DFT results

Crystal; System; Method; Remark; Result
R-3m CaGa2As2(11-20) on I-42m Cu2HgSiTe4(001); -; r2SCAN+rVV10 with HSE06 band edges; -; "hole barrier from CaGa2As2 into Cu2HgSiTe4 0.98 eV; electron barrier from Cu2HgSiTe4 into CaGa2As2 0.68 eV"
monolayer ZrS2 on Ru(0001); -; r2SCAN+rVV10; the sheet didn't stay whole; "work of adhesion W_adh for rigid separation 2.389 J/m²; monolayer–substrate separation 2.096 Å; WF of the contact 5.147 eV; ΔE_vac on adding the sheet 0.089 eV"
orthorhombic PtSi(011)/orthorhombic InGaN2(110) [wurtzite (10-10)]; -; r2SCAN+rVV10 with HSE06 band edges; this method failed a lab check: a barrier's change between two metals on one substrate; "n-SBH -0.23 eV; p-SBH 1.82 eV"
bilayer Li2Pt(OH)6; -; r2SCAN+rVV10; -; "work of separation 0.772 J/m²; shear stiffness K_s 194.1 GPa/nm; interlayer gap d_gap (nucleus to nucleus) 0.799 Å"
trigonal Mg(OH)2(0001)/cubic RuAl(110); -; r2SCAN+rVV10; "an idealized interface; this method failed its lab check"; "inverse areal capacitance of the interface with ions free to relax -9.1 m²/F; extra SiO₂-equivalent thickness with electronic and lattice screening -3.1 Å"
tetragonal TaMoN(001)/rhombohedral GeSb2Te4(0001); -; r2SCAN+rVV10; this method failed a lab check: work of separation; work of separation 0.73 J/m²
cubic RbMnF3(100)/tetragonal Sr2ZnN2(001); -; r2SCAN+rVV10; -; "work of separation 1.28 J/m²; shortest nearest-neighbour distance across the interface 1.94 Å; interface dipole barrier 1.62 eV"
interstitial chlorine at a graded SiO2/Si(110) interface; at a coverage of 1.59 × 10¹⁴ atoms cm⁻²; r2SCAN meta-GGA; "a lone dopant may differ; an idealized interface; this method failed its lab check"; "segregation energy relative to bulk silicon -2.90 eV; electron potential energy step due to the dopant, SiO2 side minus Si side 0.24 eV"